We ran DFT (r2SCAN) on LiO4TlZn2 (space group Pmn21, No. 31) and found that its r2SCAN electronic dielectric constant is 5.27.
When Cd2SeTe (space group R3m, No. 160) is calculated with DFT (r2SCAN), the r2SCAN electronic dielectric constant is 7.25.
We ran DFT (r2SCAN) on Mg7O12Zn5 (space group P4/mmm, No. 123) and found that its r2SCAN electronic dielectric constant is 3.70.
When AlCdSSb (space group R3m, No. 160) is calculated with DFT (r2SCAN), the r2SCAN electronic dielectric constant is 7.62.
We ran DFT (r2SCAN) on Li8Ba3Ca3Si4N12 (space group C2) and found that its r2SCAN electronic dielectric constant is 4.99.
When Cd2Cu2GeS7Zn2 (space group Imm2, No. 44) is calculated with DFT (r2SCAN), the r2SCAN electronic dielectric constant is 9.79.
When Ga2Al2GeSb2Te (space group C2) is calculated with DFT (r2SCAN), the r2SCAN electronic dielectric constant is 11.91.
When As4In4TeZn (space group Cc, No. 9) is calculated with DFT (r2SCAN), the r2SCAN electronic dielectric constant is 11.45.
We ran DFT (r2SCAN) on HgIn2GaSnP5 (space group C2) and found that its r2SCAN electronic dielectric constant is 11.13.
When beta-O4SrU is calculated with DFT (r2SCAN), the r2SCAN electronic dielectric constant is 4.30.
When AcKO2 (space group R-3m, No. 166) is calculated with DFT (r2SCAN), the r2SCAN electronic dielectric constant is 3.37.
When S3SnZr (space group R-3, No. 148) is calculated with DFT (r2SCAN), the r2SCAN electronic dielectric constant is 12.19.